| crystal | symmetry | system | method | remark | result |
|---|---|---|---|---|---|
| BiSb3Te6 | Cm | sheet, 1 layer | PBE+D3(BJ) | - | directionally averaged hole effective mass (harmonic mean) 0.256 m0 |
| HfGa | P-6m2 | - | r2SCAN | doubtful: it includes the strain energy of another functional's geometry | formation energy -0.3 eV atom⁻¹ |
| 8H-zinc monosulfide | - | Te substitutional on S (Te_S) (site 1 of 4), 1 in 24 | SevenNet-0 (machine-learned potential) | - | energy of substitution 1.2 eV |
| Ga2Te2S | Cc | - | LDA | doubtful | directionally averaged hole effective mass (harmonic mean) 0.772 m0 |
| MgZnO2 | R-3m | (11-20) surface plane, 4.6 Å film | PET-OMAD-S+D3(BJ) (machine-learned potential) | - | surface energy σ 2.5 J m⁻² |
| MoSeTe | P63mc | sheet, 2 layers | rev-vdW-DF2 | doubtful | ionisation energy 5.7 eV |
| rock-salt scandium monophosphide | Fm-3m | (110) surface plane, 11.3 Å film | PBEsol | doubtful: it includes the strain energy of another functional's geometry | surface energy σ 1.7 J m⁻² |
| AgAuNi4Sn4 | Pm | As substituting for Sn (site 2 of 4), 25% As | LDA | - | cell parameter a 5.327 Å; cell length b 4.094 Å; cell length c 7.163 Å; mean distance between the dopant and its 6 nearest neighbours 2.395 Å; per-atom volume change ΔV/V0 -3.198 % |